Computed values

Sc<sub>5</sub>Se<sub>5</sub>S<sub>2</sub> [C2/m] was studied in r²SCAN, where its formation energy equals -1.97 eV per atom. FeGe<sub>4</sub>P<sub>4</sub> [P1] was studied in r²SCAN, where its formation energy equals -0.12 eV per atom. Y2ZrCo2 [P4/mbm] was studied in r²SCAN, where its formation energy equals -0.02 eV per atom. Within r²SCAN, LiPd<sub>5</sub>Tl<sub>2</sub> [I4/mmm] is found to have a formation energy of -0.33 eV per atom. Within r²SCAN, CaCu<sub>2</sub>Al<sub>4</sub> [Pnma] is found to have a formation energy of -0.30 eV per atom. Na4Er3BiS8 [R-3m] was studied in r²SCAN, where its formation energy equals -1.83 eV per atom. C<sub>26</sub>H<sub>24</sub>N<sub>2</sub>O<sub>6</sub> [P-1] was studied in r²SCAN+rVV10, where its formation energy equals -0.16 eV per atom. Li<sub>2</sub>LaPuF<sub>8</sub> [I-4] was studied in r²SCAN, where its formation energy equals -3.91 eV per atom. Within r²SCAN+U, MgVO<sub>2</sub> [R-3m] is found to have a formation energy of -2.59 eV per atom. Within r²SCAN, Ag2Zn5 [R-3m] is found to have a formation energy of 0.03 eV per atom. Zr3TiZn4 [P4/mmm] was studied in r²SCAN, where its formation energy equals -0.29 eV per atom. Ba<sub>3</sub>Au<sub>2</sub>Ga<sub>2</sub> [Immm] was studied in r²SCAN, where its formation energy equals -0.64 eV per atom. SnIrS<sub>4</sub> [P2/m] was studied in r²SCAN+rVV10, where its formation energy equals -0.44 eV per atom. Within r²SCAN, Mo2CrMn5B2 [P4/mbm] is found to have a formation energy of -0.09 eV per atom. Within r²SCAN+rVV10, BaSrMgSbAs [Cmc2<sub>1</sub>] is found to have a formation energy of -1.19 eV per atom. CaPb<sub>2</sub>PuO<sub>6</sub> [P2<sub>1</sub>/c] was studied in r²SCAN, where its formation energy equals -2.26 eV per atom.